In2Pd4Zr3 (#164) (at a pressure of 6 GPa) was studied in HSE06, where its N(E) within ~0.2 eV of E_F equals 0.361 states/eV per atom.